Compound & Symmetry & Method & Shear modulus G [GPa] & E [GPa] \\
\hline
MnRhGe & Ima2 & r2SCAN & 63 & 167 \\
Rh$_{2}$SnAs & P2$_{1}$ & r2SCAN+rVV10 & 26 & 70 \\
CaSc8SiS10 & P-1 & r2SCAN & 53 & 128 \\
InTaF$_{8}$ & Cmmm & r2SCAN+rVV10 & 31 & 78 \\
Li$_{2}$UMo$_{2}$O$_{10}$ & P-1 & r2SCAN & 16 & 39 \\
TaNbS & P4/nmm & r2SCAN & 49 & 121 \\
Hf$_{2}$Zr$_{3}$Ge$_{5}$ & I4/mmm & r2SCAN & 54 & 140 \\
Co$_{3}$Si$_{7}$ & Im-3m & r2SCAN & 121 & 299 \\